DFT results

[harmonic transition-state theory on optB88-vdW//rev-vdW-DF2] reaction Ru(cyclo[CH2CHCHCHCHCH])(PhEt)* → Ru(PhEt)* + cyclo[CH2CHCHCHCHCH]* on Ru(10-11), PhEt: ethylbenzene (remark: the same calculation in rev-vdW-DF2 missed its lab check on barriers; the saddle is mainly another motion than the bond's breaking): log10 k_b (s⁻¹ per site, unit coverages) at 300 °C = 8.1
[harmonic transition-state theory on RPBE//rev-vdW-DF2] the reaction CH2CHNCCH2* → CH2CNCCH2* + H* on Co/Si-terminated CoSi2(110): log10 k_b (s⁻¹ per site, unit coverages) at 300 °C = 8.0, log10 of the reactive sticking coefficient at 300 °C = -0.4
[harmonic transition-state theory on r2SCAN+rVV10//rev-vdW-DF2] the reaction Mo(CO)4* → Mo(CO)3* + CO* on Mo/Si-terminated tetragonal MoSi2(110) (remark: the same calculation in rev-vdW-DF2 missed its lab check on barriers): log10 k_b (s⁻¹ per site, unit coverages) at 300 °C = 10.2
[harmonic transition-state theory on rev-vdW-DF2] (C5H5)Al(N(CH3)2)(a) → Al(N(CH3)2)(a) + C5H5(a) over Al/Ru-terminated RuAl(110) (remark: this method missed its lab check on barriers): log10 k_b (s⁻¹ per site, unit coverages) at 300 °C = 8.2
[harmonic transition-state theory on rev-vdW-DF2] decomposition of SiH2I2* to SiH2I* + I* over Ni/Si-terminated NiSi(111) in the presence of coadsorbed CO (8.6 nm⁻²), slab cell with a surface area of 1.16 nm² (remark: this method missed its lab check on clean surfaces' barriers; the surface itself rearranges; the layer rearranges into a higher form than its reference, and a lower one may exist): log10 k_b (s⁻¹ per site, unit coverages) at 300 °C = -7.9
[harmonic transition-state theory on optB88-vdW//rev-vdW-DF2] reaction MoH2(Cp)* → MoH(Cp)* + H* on Mo(110) (remark: the same calculation in rev-vdW-DF2 missed its lab check on barriers; an adsorbate's ring lies on the surface, and has nearly left its metal): log10 k_b (s⁻¹ per site, unit coverages) at 300 °C = 9.7
[harmonic transition-state theory on r2SCAN+rVV10//rev-vdW-DF2] reaction Rh(MeCp)* + O* → Rh(cyclo[C(CH2)CHCHCHCH])* + OH* on Rh(100) (remark: the same calculation in rev-vdW-DF2 missed its lab check on barriers; an adsorbate's ring lies on the surface, and has nearly left its metal; the barrier may be far too high, as the path may not begin at the reactant's lowest pose): log10 k_b (s⁻¹ per site, unit coverages) at 300 °C = -1.5
[harmonic transition-state theory on RPBE//rev-vdW-DF2] the reaction SiH3Cl* → SiH3* + Cl* on Ni-terminated δ-Ni2Si(100) (axes b < a < c) precovered with 13.4 Si per nm², 1.05 nm² cell (remark: the surface itself rearranges): log10 k_b (s⁻¹ per site, unit coverages) at 300 °C = -5.5
[harmonic transition-state theory on r2SCAN+rVV10//rev-vdW-DF2] reaction Ir(C2H4)2(Cp)* → Ir(cyclo[CCHCHCHCH])(C2H4)2* + H* on Ir(111) (remark: the same calculation in rev-vdW-DF2 missed its lab check on barriers; an adsorbate's ring lies on the surface, and has nearly left its metal; the barrier may be too low, as DFT didn't follow the whole path; no saddle, as the path falls straight to the products): log10 k_b (s⁻¹ per site, unit coverages) at 300 °C = -14.6
[harmonic transition-state theory on rev-vdW-DF2] the reaction HfCpCl* → Hf(Cp)* + Cl* on Si-terminated HfSi(210) (axes b < c < a) (remark: this method missed its lab check on barriers; a lower minimum than the products' lies just after the saddle): log10 k_b (s⁻¹ per site, unit coverages) at 300 °C = 9.9
[harmonic transition-state theory on r2SCAN+rVV10//rev-vdW-DF2] CH3CHCH2* ⟶ CH2CHCH2* + H* on a 15.8 nm⁻² Si-precovered, Si-terminated PtSi(011) surface (b < a < c), slab cell with a surface area of 1.58 nm² (remark: the same calculation in rev-vdW-DF2 missed its lab check on clean surfaces' barriers; the surface itself rearranges; the layer rearranges into a lower form than its reference; an adsorbed state may be short-lived; the barrier may be too high, as the path starts above the reactants' lowest state; the search may have missed a lower arrangement of the layer): log10 k_b (s⁻¹ per site, unit coverages) at 300 °C = -1.9
[harmonic transition-state theory on r2SCAN+rVV10//rev-vdW-DF2] Cl elimination from adsorbed SiHCl3 to adsorbed SiHCl2 on Si-terminated NiSi2(111) already carrying 8.7 Cl/nm², slab cell with a surface area of 1.15 nm² (remark: the same calculation in rev-vdW-DF2 missed its lab check on clean surfaces' barriers; the surface itself rearranges; the layer rearranges into a higher form than its reference, and a lower one may exist; an adsorbed state may be short-lived; the barrier may be too high, as the path starts above the reactants' lowest state): log10 k_b (s⁻¹ per site, unit coverages) at 300 °C = 3.3
[harmonic transition-state theory on optB88-vdW//rev-vdW-DF2] the reaction CoCp2* → Co(cyclo[CCHCHCHCH])(Cp)* + H* on Al/Co-terminated CoAl(110) (remark: the same calculation in rev-vdW-DF2 missed its lab check on barriers; an adsorbate's ring lies on the surface, and has nearly left its metal): log10 k_b (s⁻¹ per site, unit coverages) at 300 °C = -3.4
[harmonic transition-state theory on rev-vdW-DF2] reaction HfCp2(NH)* → HfCp2* + NH* on Hf/N-terminated HfN(100) (remark: this method missed its lab check on barriers; the barrier may be far too high, as the path may not begin at the reactant's lowest pose): log10 k_b (s⁻¹ per site, unit coverages) at 300 °C = 7.9
[harmonic transition-state theory on RPBE//rev-vdW-DF2] *Al(CH3)3 decomposition to *Al(CH3)2 + *CH3 over the Al-terminated (110) facet of Al3Ta already covered by 17.9 Ta adatoms per nm², slab cell with a surface area of 1.4 nm² (remark: no saddle, as the path falls straight to the products): log10 k_b (s⁻¹ per site, unit coverages) at 300 °C = 3.2, log10 of the reactive sticking coefficient at 300 °C = 0.0
[harmonic transition-state theory on r2SCAN+rVV10//rev-vdW-DF2] reaction SiH2Cl2* → SiH2Cl* + Cl* on Si-terminated MnP-type RhSi(011) (axes b < a < c) precovered with 8.8 Cl per nm², slab cell with a surface area of 1.58 nm² (remark: the same calculation in rev-vdW-DF2 missed its lab check on clean surfaces' barriers; the layer rearranges into a higher form than its reference, and a lower one may exist; an adsorbed state may be short-lived): log10 k_b (s⁻¹ per site, unit coverages) at 300 °C = -3.2